DFT results

According to r2SCAN on r2SCAN+rVV10 geometries, a surface W atom (bonded to 10 W, and to I of the adsorbate; level with the adsorbate-free surface's top heavy atom; one of 2 alike) beside reacted HI (split into I (on W) and H (on W)) on clean (110) surface of tungsten (0.88 nm⁻² coverage) (remark: other products may be lower) has a ground-state Bader charge of W of 0.04 e and a q_Bader(W) with the core hole (hole charge included) of -0.54 e. At the r2SCAN level, a substitutional N impurity at the S site complexed with a substitutional Nb impurity at the W site in 2H-WS2 [P63/mmc] (2H phase, at the experimental lattice parameters, q = 0) shows a q_Bader(W) averaged over 2 atoms 2.4 Å from the defect center of 1.53 e, a Bader charge on a single S atom at 2.4 Å from the defect centre of -0.71 e, a q_Bader(S) averaged over 2 atoms 2.7 Å from the defect center of -0.73 e, a q_Bader(S) averaged over 2 atoms 3.2 Å from the defect center of -0.74 e, a q_Bader(W) averaged over 2 atoms 3.4 Å from the defect center of 1.37 e and a q_Bader(S) averaged over 2 atoms 3.4 Å from the defect center of -0.70 e. According to r2SCAN (VASP), W substituting for Al at the (111) coherent twin boundary in Al3Sc [Pm-3m] (mirror-type twin boundary) has a tungsten Bader net charge at the nearest site to the fault plane of -2.4 e, a d_min(W–Al) at the site closest to the fault plane of 2.752 Å, a W off-site displacement (site nearest the fault plane) of 0.18 Å, a QTAIM charge of W at a site remote from the fault of -2.2 e, a shortest nearest-neighbour distance d(W–Al) at a site remote from the fault of 2.788 Å and an off-center displacement of W far from the fault of 0.00 Å. At the r2SCAN on r2SCAN+rVV10 geometries level, a W atom (in F5W; bonded to 5 F, and to 2 O of the surface) of the adsorbed product of the step WF6 → WF5* + F* on clean MgO(100) slab (0.71 nm⁻² coverage) (remark: the product may have lower forms; less sure, as electrons probably drifted into a level that the hole pulls down) shows a q_Bader(W) with the core hole (hole charge included) of 3.07 e and a Bader electrons gained by the adsorbate upon core-hole creation (overestimates the charge transfer) of 0.59.